CsRbMgF4 in I4mm
functional: r2SCAN meta-GGA
effective mass of electrons: 0.51 m_e

trigonal PbAl2Ti2O8 in P-3
functional: r2SCAN meta-GGA
effective mass of electrons: 5.90 m_e

monoclinic (H3O)2GeF6·2H2O in P2_1/c
functional: r2SCAN+rVV10
effective mass of electrons: 0.60 m_e

monoclinic Ca3MoO6 in P2_1/c
functional: r2SCAN meta-GGA
effective mass of electrons: 1.40 m_e

Tl3TbAc2Te6 in C2/m
functional: r2SCAN+rVV10
effective mass of electrons: 0.65 m_e

hexagonal Ba2(HF)3(AsF6)(BF4)2F in P6_3/mmc
functional: r2SCAN meta-GGA
effective mass of electrons: 13.00 m_e

RbSbSeS in P-1
functional: r2SCAN+rVV10
effective mass of electrons: 0.51 m_e

HfZrCo2Sb2 in Pm
functional: r2SCAN meta-GGA
effective mass of electrons: 1.40 m_e